{"compound": "reduced-density amorphous InGaZnO4 (ρ = 5.53 g cm⁻³)", "system": "In atom (bonded to 5 O at 2.05 to 2.29 Å), pristine structure from quench run 5", "method": "r2SCAN", "remark": "such values missed their lab check, which had only other elements; a learned potential made the glass", "¹¹⁵In quadrupolar coupling constant C_Q [MHz]": -250, "electric-field-gradient (EFG) asymmetry η": 0.89}
{"compound": "amorphous InGaZnO_x (In/Ga/Zn molar ratio 3/1/1)", "system": "In atom (bonded to 5 O; 3.87 Å from the defect) at an O vacancy (charge +2; the missing O was bonded to 2 In and 2 Zn; nearest metals In at 2.0 Å, Zn at 2.3 Å, Zn at 2.3 Å, In at 3.0 Å and Zn at 3.4 Å)", "method": "LAK on r2SCAN geometries", "remark": "such values missed their lab check, which had only other elements; a learned potential made the glass; includes a lasting rearrangement of the glass", "¹¹⁵In quadrupolar coupling constant C_Q [MHz]": -247}
{"compound": "indium zinc oxide (amorphous, 5 In per 1 Zn)", "system": "In atom (bonded to 5 O; to 6 O without the defect; 2.69 Å from the defect) at interstitial H (charge -1; as a hydroxyl; nearest metals Zn at 2.4 Å, Zn at 2.5 Å, In at 2.7 Å, In at 2.7 Å and In at 3.5 Å)", "method": "r2SCAN", "remark": "such values missed their lab check, which had only other elements; a learned potential made the glass; it may ionize in a larger cell; metals trap two of the electrons, and in HSE06 such forms are almost never as stable as charge +1; includes a lasting rearrangement of the glass", "¹¹⁵In quadrupolar coupling constant C_Q [MHz]": 248, "electric-field-gradient (EFG) asymmetry η": 0.58}
{"compound": "In2O3 with an amorphous structure", "system": "In atom (bonded to 5 O; 2.76 Å from the defect) at interstitial H (charge -1; as H on metal; nearest metals In at 1.8 Å, In at 1.9 Å, In at 2.8 Å, In at 2.9 Å and In at 3.5 Å)", "method": "HSE06 on r2SCAN geometries", "remark": "such values missed their lab check, which had only other elements; a learned potential made the glass; usually not the lowest form at this charge", "¹¹⁵In quadrupolar coupling constant C_Q [MHz]": -298}
{"compound": "amorphous InGaZnO_x (In/Ga/Zn molar ratio 4/1/1)", "system": "In atom (bonded to 5 O; 2.76 Å from the defect) at interstitial H (charge +1; as a hydroxyl; nearest metals In at 2.3 Å, In at 2.6 Å, Zn at 2.6 Å, In at 2.6 Å and In at 2.8 Å)", "method": "LAK on r2SCAN geometries", "remark": "such values missed their lab check, which had only other elements; a learned potential made the glass", "¹¹⁵In quadrupolar coupling constant C_Q [MHz]": -159}
{"compound": "indium zinc oxide (amorphous, 2 In per 1 Zn)", "system": "In atom (bonded to 6 O at 2.13 to 2.25 Å), pristine structure from quench run 2", "method": "r2SCAN with semicore states", "remark": "such values missed their lab check, which had only other elements; a learned potential made the glass", "¹¹⁵In quadrupolar coupling constant C_Q [MHz]": 179}
{"compound": "amorphous InGaZnO_x (In/Ga/Zn molar ratio 2/1/2)", "system": "In atom (with a share of the trapped electrons; neighbours O at 2.16, 2.18, 2.35, 2.46 and 2.47 Å; nearest metal In at 2.81 Å; 4.37 Å from the defect) at interstitial H (charge -1; as a hydroxyl; nearest metals Ga at 2.3 Å, In at 2.4 Å, Zn at 2.7 Å, In at 2.7 Å and Zn at 2.8 Å)", "method": "r2SCAN", "remark": "such values missed their lab check, which had only other elements; a learned potential made the glass; it may ionize in a larger cell; metals trap two of the electrons, and in HSE06 such forms are almost never as stable as charge +1", "¹¹⁵In quadrupolar coupling constant C_Q [MHz]": -334, "electric-field-gradient (EFG) asymmetry η": 0.49}
{"compound": "amorphous InGaZnO_x (In/Ga/Zn molar ratio 4/2/3)", "system": "In atom (with a share of the trapped electrons; neighbours O at 2.05, 2.18, 2.25, 2.29 and 2.35 Å; nearest metal In at 2.99 Å; 1.94 Å from the defect) at an O vacancy (charge 0; the missing O was bonded to 3 In and 1 Zn; nearest metals In at 1.9 Å, In at 2.2 Å, Zn at 2.3 Å, In at 2.3 Å and Zn at 3.2 Å)", "method": "LAK on r2SCAN geometries", "remark": "such values missed their lab check, which had only other elements; a learned potential made the glass; it may ionize in a larger cell", "¹¹⁵In quadrupolar coupling constant C_Q [MHz]": -225, "electric-field-gradient (EFG) asymmetry η": 0.70}
{"compound": "amorphous InGaZnO_x (In/Ga/Zn molar ratio 2/3/1)", "system": "In atom (bonded to 6 O at 2.07 to 2.53 Å), pristine structure from quench run 1", "method": "r2SCAN with semicore states", "remark": "such values missed their lab check, which had only other elements; a learned potential made the glass", "¹¹⁵In quadrupolar coupling constant C_Q [MHz]": -197}
{"compound": "indium gallium oxide (amorphous, 1 In per 1 Ga)", "system": "In atom (with a share of the trapped electrons; neighbours O at 2.11, 2.16, 2.24, 2.25 and 2.28 Å; nearest metal In at 2.91 Å; 2.39 Å from the defect) at an O vacancy holding one H (charge -1; as H on metal; the missing O was bonded to 3 In and 1 Ga; nearest metals In at 2.0 Å, Ga at 2.1 Å, In at 2.2 Å, In at 2.4 Å and Ga at 3.2 Å)", "method": "LAK on r2SCAN geometries", "remark": "such values missed their lab check, which had only other elements; a learned potential made the glass; it may ionize in a larger cell; metals trap two of the electrons, and in HSE06 such forms are almost never as stable as charge +1", "¹¹⁵In quadrupolar coupling constant C_Q [MHz]": -133, "electric-field-gradient (EFG) asymmetry η": 0.37}
{"compound": "amorphous InGaZnO_x (In/Ga/Zn molar ratio 5/1/3)", "system": "In atom (bonded to 5 O at 2.06 to 2.30 Å), pristine structure from quench run 1", "method": "r2SCAN with semicore states", "remark": "such values missed their lab check, which had only other elements; a learned potential made the glass", "¹¹⁵In quadrupolar coupling constant C_Q [MHz]": -255}
{"compound": "amorphous InGaZnO_x (In/Ga/Zn molar ratio 1/1/2)", "system": "In atom (bonded to 5 O; 2.65 Å from the defect) at interstitial H (charge +1; as a hydroxyl; nearest metals Zn at 2.3 Å, In at 2.6 Å, In at 2.8 Å, Ga at 2.8 Å and Zn at 3.3 Å)", "method": "r2SCAN", "remark": "such values missed their lab check, which had only other elements; a learned potential made the glass", "¹¹⁵In quadrupolar coupling constant C_Q [MHz]": 229, "electric-field-gradient (EFG) asymmetry η": 0.78}
{"compound": "amorphous InGaZnO_x (In/Ga/Zn molar ratio 3/2/1)", "system": "In atom (bonded to 6 O at 2.11 to 2.39 Å), pristine structure from quench run 2", "method": "r2SCAN with semicore states", "remark": "such values missed their lab check, which had only other elements; a learned potential made the glass", "¹¹⁵In quadrupolar coupling constant C_Q [MHz]": -161}
{"compound": "amorphous InGaZnO_x (In/Ga/Zn molar ratio 1/3/2)", "system": "In atom (bonded to 5 O and 1 H; to 6 O without the defect; 1.89 Å from the defect) at an O vacancy holding one H (charge -1; as H on metal; the missing O was bonded to 1 In, 1 Ga and 2 Zn; nearest metals Zn at 1.4 Å, Ga at 1.6 Å, Zn at 2.3 Å, In at 2.4 Å and Ga at 3.4 Å)", "method": "HSE06 on r2SCAN geometries", "remark": "such values missed their lab check, which had only other elements; a learned potential made the glass; it may ionize in a larger cell; metals trap two of the electrons, and in HSE06 such forms are almost never as stable as charge +1", "¹¹⁵In quadrupolar coupling constant C_Q [MHz]": -165}
{"compound": "amorphous InGaZnO_x (In/Ga/Zn molar ratio 2/1/1)", "system": "In atom (bonded to 5 O; 3.79 Å from the defect) at an O vacancy holding two H (charge +2; as one H on metal and a hydroxyl; the missing O was bonded to 1 In, 1 Ga and 1 Zn; nearest metals Ga at 1.8 Å, Zn at 2.1 Å, In at 2.1 Å, Ga at 3.0 Å and Zn at 3.6 Å)", "method": "r2SCAN", "remark": "such values missed their lab check, which had only other elements; a learned potential made the glass; includes a lasting rearrangement of the glass", "¹¹⁵In quadrupolar coupling constant C_Q [MHz]": 167, "electric-field-gradient (EFG) asymmetry η": 0.82}
{"compound": "indium zinc oxide (amorphous, 1 In per 1 Zn)", "system": "In atom (bonded to 6 O at 2.13 to 2.26 Å), pristine structure from quench run 2", "method": "r2SCAN with semicore states", "remark": "such values missed their lab check, which had only other elements; a learned potential made the glass", "¹¹⁵In quadrupolar coupling constant C_Q [MHz]": -161}
{"compound": "amorphous InGaZnO_x (In/Ga/Zn molar ratio 2/2/1)", "system": "In atom (bonded to 6 O at 2.08 to 2.35 Å), pristine structure from quench run 2", "method": "r2SCAN with semicore states", "remark": "such values missed their lab check, which had only other elements; a learned potential made the glass; the sign means little, as η is near 1", "¹¹⁵In quadrupolar coupling constant C_Q [MHz]": -202}
{"compound": "amorphous InGaZnO_x (In/Ga/Zn molar ratio 5/1/6)", "system": "In atom (bonded to 6 O; 3.81 Å from the defect) at an O vacancy (charge 0; the missing O was bonded to 4 In; nearest metals In at 1.5 Å, In at 2.1 Å, In at 2.2 Å, In at 2.6 Å and Zn at 3.7 Å)", "method": "r2SCAN", "remark": "such values missed their lab check, which had only other elements; a learned potential made the glass", "¹¹⁵In quadrupolar coupling constant C_Q [MHz]": 282, "electric-field-gradient (EFG) asymmetry η": 0.62}
{"compound": "amorphous In-Ga oxide (In:Ga = 2:1)", "system": "In atom (bonded to 6 O at 2.06 to 2.37 Å), defect-free, quenched sample 1", "method": "r2SCAN with semicore states", "remark": "such values missed their lab check, which had only other elements; a learned potential made the glass", "¹¹⁵In quadrupolar coupling constant C_Q [MHz]": -264}
{"compound": "amorphous InGaZnO_x (In/Ga/Zn molar ratio 10/1/1)", "system": "In atom (bonded to 4 O at 2.01 to 2.15 Å), pristine structure from quench run 3", "method": "HSE06 on r2SCAN geometries", "remark": "such values missed their lab check, which had only other elements; a learned potential made the glass; the sign means little, as η is near 1", "¹¹⁵In quadrupolar coupling constant C_Q [MHz]": -309}
{"compound": "amorphous InGaZnO_x (In/Ga/Zn molar ratio 1/2/1)", "system": "In atom (with a share of the trapped electrons; neighbours O at 2.12, 2.17, 2.26 and 2.28 Å; nearest metal Ga at 2.64 Å; 1.74 Å from the defect) at an O vacancy (charge 0; the missing O was bonded to 1 In and 2 Ga; nearest metals Ga at 1.4 Å, In at 1.7 Å, Ga at 2.9 Å, Zn at 3.3 Å and Ga at 3.4 Å)", "method": "HSE06 on r2SCAN geometries", "remark": "such values missed their lab check, which had only other elements; a learned potential made the glass", "¹¹⁵In quadrupolar coupling constant C_Q [MHz]": -365, "electric-field-gradient (EFG) asymmetry η": 0.36}